We ran DFT (r2SCAN) on the Ta0.6Zn0.4O1.9–GaN interface (remark: a learned potential made the glass) and found that its insulator density is 6.58 g/cm3 and its ε_inf (insulator) is 3.77.

When the Ga0.7Si0.3O1.65–GaN interface is calculated with DFT (r2SCAN) (remark: a learned potential made the glass), the insulator density is 3.77 g/cm3 and the ε_inf (insulator) is 2.77.

We ran DFT (r2SCAN) on the Si3N4–4H-SiC interface (remark: a learned potential made the glass) and found that its insulator density is 2.77 g/cm3 and its ε_inf (insulator) is 3.87.

When the Ca0.9Al0.1O1.05–GaN interface is calculated with DFT (r2SCAN) (remark: a learned potential made the glass), the insulator density is 2.82 g/cm3 and the ε_inf (insulator) is 3.14.

When the SixHf1−xO2 (x = 0.9)–GaN interface is calculated with DFT (r2SCAN) (remark: a learned potential made the glass), the insulator density is 2.78 g/cm3 and the ε_inf (insulator) is 2.25.

We ran DFT (r2SCAN) on the Pr0.6Al0.4O1.5–GaN interface (remark: a learned potential made the glass) and found that its insulator density is 5.24 g/cm3 and its ε_inf (insulator) is 3.57.

We ran DFT (r2SCAN) on amorphous Hf0.5Si0.5O1.22N0.52 on 4H-SiC (remark: a learned potential made the glass) and found that its insulator density is 6.02 g/cm3 and its ε_inf (insulator) is 3.73.

We ran DFT (r2SCAN) on the La0.6Ca0.4O1.3–4H-SiC interface (remark: a learned potential made the glass) and found that its insulator density is 4.75 g/cm3 and its ε_inf (insulator) is 3.70.